Q: What does transition-state theory on r2SCAN+rVV10 (no better than guessing on published processes) give for the initial uptake of trimethylaluminium after the inhibitor bis(dimethylamino)dimethylsilane (100 Pa; a full layer wherever it stays) on clean Ru(0001) compared with amorphous Al₂O₃ with an OH density of 7.2 nm⁻² (at 10 Pa precursor) (remark: this method missed its lab check on sticking probabilities; first steps on ideal surfaces, not a film's selectivity; one patch of a glass that a learned potential made; the slab has a lower form; this approach missed its lab check on selectivity; uptake on Ru(0001) may be too high)?
A: The log10 of the uptake rate on Ru(0001) over that on Al2O3 (150 °C) is 0.0.